Sr₂GaSbP (P2₁/m, monoclinic), (0 1 0)-oriented surface, d_slab = 6.6 Å
functional: DFT-LDA
mean density of states in a window of roughly ±0.2 eV centred on E_F: 0.372 states/eV per atom

Ba3As (R-3m), (11-20) surface, 6.9 Å film
functional: HSE12s
mean density of states in a window of roughly ±0.2 eV centred on E_F: 0.698 states/eV per atom

V (Im3̄m, cubic), (0001)-oriented surface, d_slab = 10.6 Å
functional: DFT-LDA
mean density of states in a window of roughly ±0.2 eV centred on E_F: 1.553 states/eV per atom

Ag₃Al, film, in (112̄0) orientation,, roughly 9 Å in thickness, outermost Ag sites occupied by Mg
functional: HSE06 hybrid DFT
remark: doubtful
mean density of states in a window of roughly ±0.2 eV centred on E_F: 0.171 states/eV per atom

BaAu2InSn (P4/nmm), (110) surface, 9.8 Å film
functional: WC
mean density of states in a window of roughly ±0.2 eV centred on E_F: 0.456 states/eV per atom

Sc₂AgGa₂ (P4/mbm, tetragonal), (1 0 0)-oriented surface, d_slab = 10.1 Å
functional: DFT (PBEsol)
mean density of states in a window of roughly ±0.2 eV centred on E_F: 0.921 states/eV per atom

CaMn2NP (Cmcm)
functional: DFT (PBEsol)
mean density of states in a window of roughly ±0.2 eV centred on E_F: 0.657 states/eV per atom
spin polarization near E_F: -18.47 %
VRH shear modulus G: 86.97 GPa
E_Hill: 223.5 GPa
maximum site-projected spin moment: 0.863 μ_B
isotropic Poisson ratio (VRH): 0.285

CoTeBr (Pmmn, orthorhombic)
functional: rVV10
remark: doubtful
mean density of states in a window of roughly ±0.2 eV centred on E_F: 0.455 states/eV per atom
spin polarization near E_F: -5.74 %

TiTaSb (I4/mmm), (100) surface, 6.0 Å film
functional: DFT (PBEsol)
mean density of states in a window of roughly ±0.2 eV centred on E_F: 1.145 states/eV per atom

YPtPdIn (F4̄3m, cubic), (1 1 0)-oriented surface, d_slab = 4.7 Å
functional: DFT (PBEsol)
mean density of states in a window of roughly ±0.2 eV centred on E_F: 0.517 states/eV per atom

Mg2Hf2Ti (I4/mmm), (110) surface, 4.2 Å film
functional: r2SCAN meta-GGA
mean density of states in a window of roughly ±0.2 eV centred on E_F: 1.129 states/eV per atom

Hf₂ZrNbN₄ (I4̄m2, tetragonal), (1 0 0)-oriented surface, d_slab = 11.2 Å
functional: r2SCAN meta-GGA
mean density of states in a window of roughly ±0.2 eV centred on E_F: 0.343 states/eV per atom